Calculated properties

MACE-MPA-0 (machine-learned potential) gives monoclinic Ca2Ti2SnO8 (100) in C2/m (10.4-Å-thick slab) a surface energy of 0.99 J/m².